With r2SCANh, we obtain for Pb4La4Ti7O24 (space group P-3) a formation energy from the elements of -3.09 eV per atom. With r2SCAN+D4, we obtain for Bi3Te4 (space group R-3m) a formation energy from the elements of -0.19 eV per atom. With DFT-r2SCAN, we obtain for BaScSnWO5N (space group Cm) a formation energy from the elements of -2.38 eV per atom. Calculations on NiO2 (space group Pnma) with r2SCAN+U yield a formation energy from the elements of -0.64 eV per atom. Calculations on In2TiO5 (space group Pnma) with r2SCANh yield a formation energy from the elements of -2.42 eV per atom. With HSEsol, we obtain for AgHgZnInSeS3 (space group P1) a formation energy from the elements of -0.57 eV per atom. With DFT-r2SCAN, we obtain for LiNi3Zn2 (space group P-3m1) a formation energy from the elements of -0.16 eV per atom. Calculations on WTcSiP (space group Pmm2) with DFT-r2SCAN yield a formation energy from the elements of -0.42 eV per atom. Calculations on Ti3Os3Si2P (space group P-62m) with r2SCAN+rVV10 yield a formation energy from the elements of -0.80 eV per atom. In experiments on CdTiO3 (phase not stated), the formation enthalpy is -1231.8 kJ/mol, or -2.5535 eV/atom (298 K). With HSEsol, we obtain for CdTiO3 (space group Pna21) a formation energy from the elements of -2.44 eV per atom. Calculations on Zr3N4 (space group R-3m) with DFT-HSE06 yield a formation energy from the elements of -1.61 eV per atom. With r2SCAN+rVV10, we obtain for Li2Ca3Ge2Te4Se2 (space group R-3m) a formation energy from the elements of -1.23 eV per atom. With DFT-r2SCAN, we obtain for Ba2C12HF (space group P-6m2) a formation energy from the elements of -0.51 eV per atom. With DFT-r2SCAN, we obtain for LaAlS3 (space group Pnma) a formation energy from the elements of -1.88 eV per atom. Calculations on Ti4WO11 (space group C2) with DFT-HSE06 yield a formation energy from the elements of -2.92 eV per atom. With DFT-HSE06, we obtain for HfB2O5 (space group P2_1/c) a formation energy from the elements of -2.93 eV per atom.